When orthorhombic KAlSTe (space group Pmm2, #25) (under 3 GPa) is calculated with DFT (PBE), the density of states within about 0.2 eV of the Fermi level is 0.031 states/eV per atom.
We ran DFT (PBEsol) on rhombohedral Ag (space group R3̄m, #166) and found that its density of states within about 0.2 eV of the Fermi level is 0.276 states/eV per atom and its mean Fermi velocity is 12.94 10⁵ m/s.